Computed values

We ran HSE06 on H_i in low-density a-InGaZnO₄ (ρ = 4.75 g/cm³) (168-atom sample no. 8, Fermi level at the conduction band minimum, against ½H2) (remark: a learned potential made the glass; not checked against measurements; includes a lasting rearrangement of the glass) and found that its E_form at the most stable site (OH beside 2 trapped e⁻, q = -1) is -0.47 eV.
When oxygen vacancy (V_O) in amorphous indium zinc oxide with In:Zn = 1:1 (162-atom sample no. 4, Fermi level at the conduction band minimum, against ½O2) is calculated with HSE06 (relaxed in HSE06) (remark: a learned potential made the glass; not checked against measurements), the formation energy of the most favorable site in the +2 charge state is 1.34 eV and the formation energy of the most favorable site in the 0 charge state is 1.96 eV.